crystal & symmetry & functional & shear modulus [GPa] & Young's modulus [GPa] & Poisson ratio & density [g/cm³] & hydrostatic bulk modulus [GPa] & universal anisotropy index \\
\hline
Ba2MnTaO6 & Pnma & r²SCAN+U & 85.5 & 214 & 0.25 & 7.49 & 140 & 0.27 \\
Y4NiRh3 & Pmmm & r2SCAN & 36.0 & 97.1 & 0.35 & 7.60 & 108 & 0.01 \\
GeV4Se4S4 & F-43m & r2SCAN & 37.9 & 91.6 & 0.21 & 4.58 & 52.7 & 0.21 \\
Sr₃Ir₂Ge₄ & C2/m, monoclinic & r2SCAN & 35.3 & 89.9 & 0.27 & 7.48 & 65.6 & 0.87 \\
CrV₂Te₆ & C2/m, monoclinic & r²SCAN+rVV10 & 14.5 & 38.2 & 0.32 & 6.41 & 33.5 & 1.4 \\
BaPdSn₃ & I4mm, tetragonal & r2SCAN & 27.4 & 71.5 & 0.31 & 7.29 & 61.5 & 0.06 \\
TlNbF₆ & Fm3̄m, cubic & r2SCAN & 3.8 & 10.5 & 0.38 & 3.26 & 14.9 & 27 \\
MnIn₁₂ & Im3̄, cubic & r2SCAN & 11.7 & 32.3 & 0.38 & 7.36 & 43.3 & 0.00 \\